Computed values

P6/mmm BaAg5(0001) on top of P6/mmm SrPd5(11-21) by r2SCAN+rVV10 → work of separation W_sep 2.41 J m-2, shortest interatomic distance across the interface 2.64 angstrom, interfacial contact potential 0.200 eV
I-42m Cu2CdSiTe4(103) on top of R-3m AgScO2(0001) by r2SCAN+rVV10 → work of separation W_sep 1.48 J m-2, shortest interatomic distance across the interface 1.90 angstrom, interface dipole (ID) 1.51 eV
Fm-3m Cs2PbCl6(110)/Fd-3m Si(110) interface, lattice match 2 by r2SCAN+rVV10 with HSE06 band edges → valence band offset ΔEv (positive if lower in Si) -1.71 eV, conduction band offset ΔEc (positive if lower in Si) -0.405 eV
AlGaN (Al content 75%)–InAlN (In content 12.5%) heterointerface, coherently strained to (0001)-oriented Al0.5Ga0.5N by HSE06 + SOC (remark: this method failed a lab check: barrier for holes) → valence band offset ΔEv (positive if lower in In0.125Al0.875N) -0.0632 eV
P6/mmm YGa2(0001) on top of P63mc CdSe(0001)B, lattice match 3 by r2SCAN+rVV10 → shortest interatomic distance across the interface 2.94 angstrom, interface dipole (ID) -1.79 eV
amorphous SiO2/HfO2 with an oxide layer of 75% Ce and 25% Y by DFT-r2SCAN (remark: a learned potential made the glass) → threshold voltage shift -0.464 V, added stack thickness Δt 2.91 angstrom, energy per cation with respect to the bulk crystalline oxide 0.396 eV
P-3m1 La2O3(0001) on top of P63/mmc InGaO3(10-10), lattice match 2 by r2SCAN+rVV10 → work of separation W_sep 1.10 J m-2, shortest interatomic distance across the interface 1.93 angstrom, interface dipole (ID) -0.920 eV
P42/mnm GeO2(100)/C2/m Sc2Si2O7(110) interface by r2SCAN+rVV10 with HSE06 band edges → valence band offset ΔEv (positive if lower in Sc2Si2O7) -1.11 eV, conduction band offset ΔEc (positive if lower in Sc2Si2O7) -3.75 eV
P4/nmm BaHI(001) on Ia-3 Sc2O3(110), fit 2 by r2SCAN+rVV10 → work of separation W_sep 0.388 J m-2, shortest interatomic distance across the interface 2.52 angstrom, interface dipole (ID) 0.860 eV
Ti5Nb [Cm] by DFT-r2SCAN → V/N 17.5 Å3/atom
Fm-3m Ag(111) on top of P6322 BaAl2O4(0001) by r2SCAN+rVV10 (remark: this method failed a lab check: work of separation) → work of separation W_sep 0.992 J m-2
BiPt on amorphous SiO2 by r2SCAN with HSE06 band edges (remark: a learned potential made the glass; doubtful) → EF − Ev at the interface 5.34 eV
Fm-3m NaCl(100) on top of Fd-3m ZnAl2O4(110), lattice match 3 by r2SCAN+rVV10 → work of separation W_sep 0.670 J m-2, shortest interatomic distance across the interface 2.19 angstrom, interface dipole (ID) -1.60 eV
P-6m2 TaN(10-10) on top of P-6m2 NbN(10-10) by r2SCAN+rVV10 → shortest interatomic distance across the interface 2.22 angstrom, interfacial contact potential -0.191 eV
P63/mcm Ti5Si3(0001) on top of Fm-3m Au(111) by r2SCAN+rVV10 → work of separation W_sep 3.29 J m-2, shortest interatomic distance across the interface 2.51 angstrom, interfacial contact potential -2.22 eV
monolayer PtSTe stacked on monolayer HfNBr by r2SCAN+rVV10 → interlayer binding energy per unit area 13.6 meV Å⁻², van der Waals gap 3.73 angstrom, interfacial dipole shift 0.102 eV